Within PBE+U, K₃CoO₃ (No. 12) is found to have a magnetic moment of 0.00 μB/atom.
Within DFT (PBE), CoPtPdMn (Pmmm) (remark: not the ground state) is found to have a magnetic moment of 1.52 μB/atom.
Gd₂AuSn₄ (No. 115) (on the lattice of Gd2AuBi4) was studied in DFT (PBEsol), where its magnetic moment equals 2.01 μB/atom.
Within DFT (PBE), Sr2Ni2Cd (C2/c) is found to have a magnetic moment of 0.00 μB/atom.
Within DFT (PBE), Ru₄Co₃Ni (No. 123) (on the lattice of Fe4Co3Ni) is found to have a magnetic moment of 0.61 μB/atom.
Within DFT-LDA, MgMnS₂ (No. 12) (+2.25% shear strain between [001] and [010]) is found to have a magnetic moment of 0.00 μB/atom.
BaMn₇O₁₂ (No. 204) was studied in PBE+U, where its magnetic moment equals 1.35 μB/atom.
Within DFT (PBE), Be₃CoO₄ (No. 38) (remark: not the ground state) is found to have a magnetic moment of 0.38 μB/atom.